DFT results

PBEsol ΔSCF on r2SCAN+rVV10 geometries predicts that a surface O atom (bonded to H and 2 Al; donating an H bond to O; 2.6 Å below the adsorbate-free surface's top heavy atom) beside intact adsorbed SiMeCl3 on am-Al2O3 with a surface OH concentration of 7.2 per nm² (coverage 0.90 per nm²) (remark: its lab check passed, but had no case like this; one small patch, and a learned potential made the glass; the surface is metastable, as it has a lower form; at best metastable, as a reacted form is lower; a bond of the surface opens) has an O 1s binding energy (referenced to the vacuum level of the adsorbate-free surface, calibrated to one measured line) of 537.70 eV and a XPS chemical shift of O 1s from the substrate component of 1.66 eV.